Calculated properties

Compound  Space group  Theory  Remark  Alloy formation enthalpy from the P4/mmm parent compounds NaAgSc<sub>2</sub>Te<sub>4</sub> and NaAgSc<sub>2</sub>Se<sub>4</sub> [meV per atom]
Sc<sub>2</sub>AgNaTe<sub>3</sub>Se  P4/mmm  PET-MAD-S 1.6 (machine-learned potential)  doubtful: the cell and its end members may not have kept one structure  20.20